Calculated properties

| Compound | Space group | System | Theory | Mean outward NN displacement Δr around the defect [Å] | Maximum host-atom displacement [Å] |
|---|---|---|---|---|---|
| La2C3 | I-43d | neutral La vacancy, 40-atom cell | PBE | 0.211 | 0.363 |